Calculations on the surface reaction CCN_ads → C2_ads + N_ads on single-crystal Ru(0001) with optB88-vdW//rev-vdW-DF2 (remark: the same calculation in rev-vdW-DF2 missed its lab check) yield an E$_{TS}$ − E$_{IS}$, with the adsorbed reactant as initial state of 1.28 eV.

With r2SCAN + T-matrix and Boltzmann transport, we obtain for $\mathrm{Ru_{B}}$ in cubic BAs (space group F$\bar{4}$3m) (charge state +1, free-carrier scattering neglected, defect concentration 1 × 10²⁰ cm⁻³) (remark: this method missed its lab check on dopants that give free carriers) a κ$_L$ at 200 K of 193 W m-1 K-1, a κ$_L$ at 400 K of 129 W m-1 K-1 and a κ$_L$ at 600 K of 104 W m-1 K-1.

Calculations on O-deficient, Al-doped monoclinic Hf$_{0.5}$Zr$_{0.5}$O$_2$ (P21/c), 6.25% of cation sites holding Al and 1.56% of O sites empty for charge neutrality (film constrained in plane to the (001) net of the polar phase, biaxially strained by -2%, own lowest-energy orientation, alloy modeled by one Hf$_{15}$Zr$_{15}$Al$_2$O$_{63}$ SQS) with DFT (PBEsol) (remark: not checked against measurements) yield a computed VBM–CBM gap (counting any defect levels) of 3.69 eV.

Calculations on H* on Rh(110) (hydrogen coverage of 1.6 nm⁻², most stable position) with rev-vdW-DF2 yield a greatest distance moved by a host atom of 0.06 Å and a host deformation energy of 0.04 eV.

With rev-vdW-DF2//r2SCAN+rVV10, we obtain for the removal of one surface atom as Co(g) on initially bare CoSi2(111), ending in a Si-Co-Si trilayer, after adsorbing 0.9 H per nm² (cell area 1.10 nm²) (remark: not checked against measurements; an upper bound) a minimum removal energy over the sites sampled, any ligands coming from the surface of 6.77 eV.

With B2GP-PLYP-D3(BJ)//ωB97X-D3(BJ), we obtain for the gas-phase dissociative ionization e⁻ + C2F5I → CF3CFI⁺ + F + 2 e⁻ (parent molecule: pentafluoroiodoethane) (remark: this method's mean absolute error is over its lab check's limit) a thermochemical threshold at 0 K of 13.32 eV.

With HSE06 on r2SCAN geometries, we obtain for a Ga atom (with a share of the trapped electrons; neighbours O at 1.82, 1.91 and 2.03 Å; nearest metal Zn at 2.49 Å; 2.35 Å from the defect) at an O vacancy (charge 0; the missing O was bonded to 2 Ga and 1 Zn; nearest metals Ga at 2.1 Å, Ga at 2.4 Å, Zn at 2.6 Å, In at 3.6 Å and In at 3.6 Å) in low-density a-InGaZnO$_4$ model with ρ = 4.75 g·cm⁻³ (remark: such values missed their lab check; a learned potential made the glass) a quadrupole interaction constant C_Q of the ⁷¹Ga nucleus of -28.7 MHz and a quadrupolar asymmetry parameter η$_Q$ of 0.61.

With rev-vdW-DF2, we obtain for RuF* on Al-terminated RuAl(100) (remark: some starts fell apart, so it may be short-lived) a shortest adsorbate-to-substrate Ru–Al bond distance of 2.47 Å, a shortest Ru_ads–Ru_surf distance of 3.07 Å and an adsorbate Ru–F bond length of 1.90 Å.

Calculations on the aqueous cleavage of the Si-N bond of Si(NH2)(OH)2-NHSiH3 (a cluster model of silicon nitride) by HF2⁻ (3 further explicit waters, etchant at 1 mol/L, associative path) with ωB97M-V/SMD//B3LYP-D4 (remark: this method missed its lab check) yield a relative free energy of the product complex (PC) at 25 °C, with the sum of the isolated reactants set to zero of -47.5 kJ/mol.

Calculations on an O atom (bonded to 3 In and 1 Ga; 3.17 Å from the defect) at interstitial H (charge +1; as a hydroxyl; nearest metals Ga at 2.4 Å, Ga at 2.7 Å, In at 2.8 Å, Ga at 3.1 Å and Ga at 3.4 Å) in amorphous 3:2:1 indium-gallium-zinc oxide with r2SCAN meta-GGA (remark: such values missed their lab check; a learned potential made the glass) yield a ¹⁷O QCC (C_Q) of 2.52 MHz and a quadrupolar asymmetry parameter η$_Q$ of 0.68.

With harmonic transition-state theory on r2SCAN+rVV10//rev-vdW-DF2, we obtain for the reaction MoO2Cl2* + H* → MoO2Cl* + HCl* on Mo(321) precovered with 10.8 H per nm² (1.11 nm² cell) (remark: the same calculation in rev-vdW-DF2 missed its lab check on clean surfaces' barriers; a pose with a barely broken bond is lower; an adsorbed state may be short-lived; it may split as it lands; the layer rearranges into a higher form than its reference, and a lower one may exist; only an estimate, as no saddle converged; may be too fast, as any rise to the separated fragments isn't counted) a 200 °C forward rate constant per site at unit coverages, log10(k/s⁻¹) of -8.6, a 300 °C forward rate constant per site at unit coverages, log10(k/s⁻¹) of -4.6 and a 400 °C forward rate constant per site at unit coverages, log10(k/s⁻¹) of -1.8.

With r2SCAN with HSE06 band edges + a polaron self-interaction correction, we obtain for $\mathrm{Y_{Ga}}$ in alpha-Ga$_2$O$_3$ (remark: such peaks were too low in GaN) a luminescence band maximum for radiative capture of an electron by the defect with charge +1 of 2.47 eV.

With transition-state theory on r2SCAN+rVV10, we obtain for MoF6 adsorbed on a full inhibitor layer of (dimethylamino)trimethylsilane (bound by SiMe3(NMe2) + H* → SiC3H9* + C2H7N; 2.7 per nm²) on a-Al$_2$O$_3$ with a surface OH coverage of 7.2 per nm² (1.11 nm² periodic slab, gas held at 10 Pa) (remark: not checked against measurements; one patch of a glass that a learned potential made; the slab has a lower form; with estimated vibrations) a lg θ$_{eq}$ for molecular adsorption at 400 °C, with no reactions considered of -8.2.

With ωB97X-D3(BJ), we obtain for the gas-phase ligand exchange Ti(CH3CH(CH3)O)4 + AlH3 → TiH(CH3CH(CH3)O)3 + AlH2(CH3CH(CH3)O) a r(Ti–O) of the reacting bond in the first reactant of 1.80 Å, a Mayer bond order of the reacting Ti-O bond in the first reactant of 0.97, an atomic charge of Ti in the first reactant from Hirshfeld population analysis of 0.60 e, a R_Al–H (reacting bond in reactant 2) of 1.59 Å, a Mayer bond order in reactant 2 of the Al–H bond involved in the reaction of 0.95 and a Hirshfeld charge on Al in the second reactant of 0.49 e.

With r2SCAN+rVV10, we obtain for a shorted capacitor of polar (Pca21) Hf0.5Zr0.5O2 (001) between Mo(110) electrodes (8 cation planes thick, ordered alloy, bcc Mo strained to fit the film, abrupt single-domain model, polarization counted from cubic fluorite, polarized from bottom to top, with one O moved from the film's outermost layer into the electrode at the top interface, one per 79 Å², neutral cell, planes counted from the interface that the polarization points away from) (remark: not checked against measurements) a Fermi-level density of states of cation layer 1 of 0.090 per eV per cation, a Fermi-level density of states of cation layer 2 of 0.0054 per eV per cation, a Fermi-level density of states of cation layer 3 of 0.00028 per eV per cation, a Fermi-level density of states of cation layer 4 of 2.5e-05 per eV per cation, a Fermi-level density of states of cation layer 5 of 6e-05 per eV per cation and a Fermi-level density of states of cation layer 6 of 0.00072 per eV per cation.

With r2SCAN+rVV10, we obtain for a C atom (in a molecule with no bond to the surface; bonded to H and 2 C; one of 5 alike) of intact adsorbed PhSH on amorphous SiO2 with 4.1 OH per nm² (coverage 0.69 per nm²) (remark: one small patch, and a learned potential made the glass; the surface is metastable, as it has a lower form) a d_C-H of 1.08 Å, a r(C-C) of 1.39 Å and a height relative to the topmost heavy atom of the surface before adsorption of -1.8 Å.

Calculations on a Cl atom (bonded to 3 Y of the surface) of reacted MoO2Cl2 (split into ClMoO2 (on O and Y) and Cl (on Y)) on (111)-oriented bixbyite Y$_2$O$_3$ with a bare surface (areal coverage of 0.52 per square nanometer) with r2SCAN on r2SCAN+rVV10 geometries (remark: other products may be lower) yield an initial-state Bader charge of Cl (no core hole) of -0.81 e, a final-state Bader charge of Cl, including the core-hole charge of 0.00 e and an adsorbate Bader electron gain in the core-hole state (overstates charge transfer) of 0.16.

With scalar-relativistic CCSD(T), we obtain for the boron–cobalt neutral-atom pair in isolation (lowest state found, impact parameter b = 0, vs. E$_{cm}$) (remark: not checked against measurements) a distance of closest approach r$_0$ at E = 1000 eV of 0.3148 Å and a distance of closest approach r$_0$ at E = 3000 eV of 0.1939 Å.

With harmonic transition-state theory on rev-vdW-DF2, we obtain for the surface reaction CH$_3$CH$_2$C_ads → CH$_3$CHC_ads + H_ads on single-crystal Ir(211) (remark: this method missed its lab check on barriers) a log10 k$_f$(200 °C) in s⁻¹ of 8.8, a log10 k$_f$(300 °C) in s⁻¹ of 9.5, a log10 k$_f$(400 °C) in s⁻¹ of 9.9 and a log10 of the reverse rate constant in s⁻¹ at 300 °C, per site at unit coverages of 6.4.

Calculations on the 14 Ga atoms in amorphous 2:1:2 indium-gallium-zinc oxide (pristine structure from quench run 3) with r2SCAN with semicore states (remark: such values missed their lab check; a learned potential made the glass) yield a mean abs(C_Q) of Ga-71 over all sites of 17.3 MHz, a mean absolute ⁷¹Ga quadrupolar coupling constant C_Q over the 10 sites coordinated by 4 O atoms of 19.2 MHz and a mean absolute ⁷¹Ga quadrupolar coupling constant C_Q over the 4 sites coordinated by 5 O atoms of 12.7 MHz.

With r2SCAN+rVV10//rev-vdW-DF2, we obtain for the dissociation of MoOCl$_4$* into MoOCl$_3$* and Cl* on the Si-terminated (112) surface of tetragonal MoSi$_2$ precovered with 16.9 Si/nm² (A = 1.24 nm²) (remark: the same calculation in rev-vdW-DF2 missed its lab check on clean surfaces' barriers; the surface itself rearranges; the layer rearranges into a lower form than its reference; the layer has a lower arrangement that the search missed; the saddle has no imaginary mode on a rigid slab; counts from the reactant's rearranged layer; the saddle is mainly another motion than the bond's breaking) an E$_{TS}$ − E$_{IS}$, with the adsorbed reactant as initial state of 0.33 eV.

Calculations on the 180° polarization domain wall on the (100) plane of orthorhombic ZrO$_2$ (space group No. 29, Pca2_1) (under a biaxial strain of +1% in the two directions perpendicular to the polar axis, with the tetragonal pattern kept and the polar layers in register) with LDA on r2SCAN+rVV10 geometries (remark: not checked against measurements) yield a domain wall energy of 201.7 mJ/m² and an areal energy barrier for the whole domain wall to move by one step, oxygen not leaving its cation tetrahedron of 85.2 mJ/m².

With HSE06 hybrid DFT, we obtain for ZrO$_2$ in the tetragonal P42/nmc phase with 3.12% gadolinium and 3.12% tantalum substitution on the cation sublattice (0 GPa, Zr$_{30}$GdTaO$_{64}$ quasirandom supercell, single configuration) (remark: not checked against measurements) a short lattice constant of the pseudocubic cell of 5.081 Å, a b$_{pc}$ (a$_{pc}$ ≤ b$_{pc}$ ≤ c$_{pc}$) of 5.085 Å and a largest of the three pseudocubic cell lengths of 5.217 Å.

With r2SCAN molecular dynamics, we obtain for one impact of a neutral 25 eV Ar atom on adsorbate-free Si$_{0.5}$Ge$_{0.5}$(100) with p(2×2) dimer buckling (incident along the normal, on a line that passes 0.80 Å from Ge at the top and 1.81 Å from Ge 1.5 Å below the top, slab at 0 K, at the moment of the greatest force on the projectile) (remark: one trajectory, not a mean) a F$_{net}$ on the projectile of 38.8 eV/Å, a distance from the impinging particle to its closest germanium neighbor of 1.58 Å, a projectile depth below the topmost host atom (negative if above) of -1.08 Å and a projectile kinetic energy of 8.89 eV.

With scalar-relativistic r2SCAN, we obtain for the lithium–titanium neutral-atom pair in isolation (lowest electronic state found, unrestricted calculation) a number of unpaired electrons (n$_α$ − n$_β$) at r = 0.07 Å of 5, a number of unpaired electrons (n$_α$ − n$_β$) at r = 0.1 Å of 5, a number of unpaired electrons (n$_α$ − n$_β$) at r = 0.125 Å of 5, a number of unpaired electrons (n$_α$ − n$_β$) at r = 0.15 Å of 1, a number of unpaired electrons (n$_α$ − n$_β$) at r = 0.2 Å of 1 and a number of unpaired electrons (n$_α$ − n$_β$) at r = 0.25 Å of 1.

With HSE06 ΔSCF on r2SCAN+rVV10 geometries, we obtain for a surface Hf atom (bonded to 3 O and 4 F, and to O of the adsorbate; 2.1 Å below the adsorbate-free surface's top heavy atom) beside intact adsorbed EtOH on fluorinated monoclinic HfO$_2$($\bar{1}$11) surface (18.3 F/nm²) (areal coverage of 0.76 per square nanometer) (remark: its lab check passed, but had no case like this; the surface is metastable, as it has a lower form; a bond of the surface opens; less sure for a transition metal in a compound) a Hf 4f7/2 BE shift from the substrate signal of 1.04 eV.

Calculations on the transition state for diffusion of O into the Si-terminated C54-TiSi2(111) surface (axes a < b < c, 1.5 O atoms/nm², between its most stable site up to 2.15 Å deep and that 2.15 to 4.3 Å deep) with rev-vdW-DF2 (remark: the clean surface is partly reconstructed) yield a greatest distance moved by a host atom of 0.52 Å and a host deformation energy of 1.27 eV.

Calculations on Si (space group Fd$\bar{3}$m) (shear plane (111), shear direction [11$\bar{2}$], constant isotropic confining pressure 8 GPa, all other stresses relaxed, stress and strain zeroed after pressurization) with r2SCAN meta-GGA yield a shear force per unit deformed area at 1.4% shear strain of 0.84 GPa, a shear force per unit deformed area at 3.5% shear strain of 2.05 GPa, a shear force per unit deformed area at 7% shear strain of 3.84 GPa, a shear force per unit deformed area at 10.5% shear strain of 5.25 GPa, a shear force per unit deformed area at 14% shear strain of 6.22 GPa and a shear force per unit deformed area at 17.5% shear strain of 6.95 GPa.

With optB88-vdW//rev-vdW-DF2, we obtain for Sc(C$_2$H$_5$)I$_2$ adsorbed on Al$_3$Sc(111) exposing both Al and Sc atoms (remark: the same calculation in rev-vdW-DF2 missed its lab check) an E$_f$ (vs. Sc(s), CH$_4$(g), HI(g), H$_2$(g)) of -4.50 eV.

Calculations on the gas-phase reaction In(NEtMe)3 + H2O → In(NEtMe)2(OH) + HNEtMe with transition-state theory on PBE0-D3(BJ) (remark: not checked against measurements; the saddle lies below the separated products; the reactants first form a complex; the barrier from the reactants' complex may be much higher) yield a log10 of the rate per molecule in s⁻¹ at a co-reactant partial pressure of 100 Pa and 300 °C of 6.5 and a log10 of the rate per molecule in s⁻¹ at a co-reactant partial pressure of 100 Pa and 400 °C of 5.8.

With transition-state theory on r2SCAN+rVV10, we obtain for the reaction MoOCl4 → MoOCl3* + Cl* at a full inhibitor layer of pyridine (bound by pyridine → C5H4N* + ½ H2; 4.7 per nm²) on bare W(110) surface (1.48 nm² periodic slab, gas held at 10 Pa) (remark: not checked against measurements; each molecule is taken to wait as the bound ion; the adsorbed precursor is ionized, so this holds only at about one per cell; the inhibitors move aside, over an unknown barrier; with estimated vibrations) a log₁₀ of the forward reaction rate per surface site (s⁻¹) at 400 °C, back reaction ignored of 3.8.

Calculations on the reaction SiBrCH3* → CH3* + SiBr* on Si-terminated tetragonal WSi2(112) with RPBE//rev-vdW-DF2 (remark: a much lower path may exist) yield an E$_{TS}$ − E$_{IS}$, with the adsorbed reactant as initial state of 1.39 eV.